Simulation summary

DFT (r2SCAN) gives tetragonal NaInGeS4 (I-4, tetragonal) an electron effective mass of 0.40 m_e.

hybrid DFT (HSE06) gives cubic Cs2PdF6 (Fm-3m, cubic) a formation energy of -2.22 eV/atom.

MACE-MPA-0 (machine-learned potential) gives monoclinic Nb4CoNi3Si4 (Pm, monoclinic) a lowest optical phonon at the zone centre (negative if imaginary) of 115.6 cm⁻¹.

DFT (r2SCAN) gives Ir3CuAl6 (P3m1) (+2% biaxial strain in the (0001) plane, other dimensions held) a calculated band gap of 0.00 eV.